Q: What does harmonic transition-state theory on optB88-vdW//rev-vdW-DF2 give for cyclo[C(CHC)CHCHCHCH]* → CHCHCHCHCCHC* on Ir(111) (remark: the same calculation in rev-vdW-DF2 missed its lab check on barriers)?
A: The log10 of the forward rate constant in s⁻¹ (200 °C) is 0.1, the log10 of the forward rate constant in s⁻¹ (300 °C) is 2.4, the log10 of the forward rate constant in s⁻¹ (400 °C) is 4.0 and the log10 of the backward rate constant in s⁻¹ (300 °C) is 3.0.

Q: What does harmonic transition-state theory on optB88-vdW//rev-vdW-DF2 give for the reaction Ru(hfac)2* + O* → Ru(CF3C(O)CC(CF3)O)(hfac)* + OH* on Ru(0001) (hfac: hexafluoroacetylacetonate) (remark: the same calculation in rev-vdW-DF2 missed its lab check on barriers)?
A: The log10 of the forward rate constant in s⁻¹ (200 °C, per site at unit coverages) is -7.4, the log10 of the forward rate constant in s⁻¹ (300 °C, per site at unit coverages) is -3.8, the log10 of the forward rate constant in s⁻¹ (400 °C, per site at unit coverages) is -1.2 and the log10 of the backward rate constant in s⁻¹ (300 °C, per site at unit coverages) is 2.7.